First-principles data

CoB (cobalt monoboride) (Pnma, no. 62), +1.6% biaxial strain in the (001) plane, other dimensions held by WC → density of states within about 0.2 eV of the Fermi level 0.242 states/eV per atom